Calculated properties

compound & symmetry & case & functional & remark & result \\
\hline
vapor-phase exchange reaction [V(N(CH3)2)4] + Si2H6 → [VH(N(CH3)2)3] + CH3N(CH3)SiH2SiH3 & - & - & ωB97X-D3(BJ) & - & V–N interatomic distance for the bond that reacts in the first reactant 1.85 Å; MBO of the reacting V–N bond in reactant 1 0.95; Hirshfeld atomic charge on vanadium in reactant 1 0.43 e; Si–H bond length (reacting bond, second reactant) 1.49 Å; Mayer bond order (MBO) of the reactive Si–H bond in the second reactant 0.95; net atomic charge of the reacting Si in reactant 2 by Hirshfeld partitioning 0.2 e \\
surface-hydroxylated (0001) α-Al2O3 (areal density of bridging OH = 15.3 nm⁻²) & - & Sb atom (in C4H12N2Sb; bonded to 2 N, and to O of the surface) of the adsorbed product of the step O-H* + Sb(NMe2)3 → O-Sb(NMe2)2* + HNMe2, 0.73 nm⁻² coverage & HSE06 ΔSCF on r2SCAN+rVV10 geometries & its lab check passed, but had no case like this; its calibration, in a metal, may not carry over; the product may have lower forms; less sure, as electrons probably drifted into a level that the hole pulls down & Sb 3d5/2 core ionization energy (relative to the vacuum level of the surface with no adsorbate, calibrated using one experimental peak) 534.16 eV \\
Ta & Im-3m & V on Ta's site at the 1/2⟨111⟩ 71° mixed dislocation, Burgers vector 1/2⟨111⟩, line along ⟨111⟩, glide plane (110), one defect per 8.5 Å of line & RPBE on PBEsol geometries & the same calculation in r2SCAN missed its lab check & defect–dislocation binding energy, positive for attraction 0.54 eV \\
4H-SiC & P63mc & Al on Si's site next to a vacancy of C, on the hexagonal site of C and the quasi-cubic site of Si, net spin 0 μB at charge +1 and 1 μB at charge 0, in a metastable form at charge +1 & DD-r2SCAN & such barriers missed their lab check, and real ones can be far lower & Marcus barrier height for electron trapping at the defect with charge +1 0.53 eV; classical barrier to hole trapping by the defect in charge state 0, from configuration-coordinate curves 1.39 eV; Marcus hole-capture barrier, q = 0 1.33 eV \\
clean bixbyite Y2O3(111) & - & ligand transfer O* + Hhfac → O-H* + hfac*, which hands hfac to a top Y atom (originally bonded to 5 O), periodic surface cell, 1.94 nm² in area & HSE06-D3(BJ)//r2SCAN+rVV10 & not checked against measurements & ΔE_rxn (separated reactants → product) -3.33 eV; reaction energy from the separated reactants to the product, in the surface's lowest form found -3.53 eV \\
MgZnO2 (Pmc21) with Si on 6.25% of the Zn sites (1.3×10²¹ cm⁻³) & - & ordered alloy, periodic array of neutral dopants, at the undoped r2SCAN lattice, no spin-orbit coupling & LAK on r2SCAN geometries & not checked against measurements & rigid-band EF − E_CBM of the pure host at equal electron concentration 1.553 eV; N(EF) of the undoped host with rigid bands filled to the same electron concentration 3.4e+21 per eV per cm³ \\
gaseous RuF(CO) & - & name: carbonylfluororuthenium & binary-encounter-Bethe (BEB) theory on G0W0 levels//ωB97X-D3(BJ) & not checked against measurements & ionization rate constant Kiz for Maxwellian electrons at Te = 2 eV 2.6e-16 m³/s; ionization rate constant Kiz for Maxwellian electrons at Te = 3 eV 2e-15 m³/s; ionization rate constant Kiz for Maxwellian electrons at Te = 5 eV 1.3e-14 m³/s; ionization rate constant Kiz for Maxwellian electrons at Te = 10 eV 6.5e-14 m³/s \\
orthorhombic perovskite lead zirconate & Pbam & B_Zr defect, best-case growth conditions for incorporation, μ_B = -5.11 eV and μ_Zr = -9.04 eV with the elemental standard states as zero & r2SCAN with HSE06 band edges & not checked against measurements & charge-state +1 formation energy (EF at the VB maximum) 1.57 eV; charge-state -1 formation energy (EF at the VB maximum) 3.03 eV; charge-state -2 formation energy (EF at the VB maximum) 6.86 eV; charge-state -3 formation energy (EF at the VB maximum) 10.28 eV; charge-state -4 formation energy (EF at the VB maximum) 13.81 eV; formation energy with the Fermi level at midgap 1.10 eV \\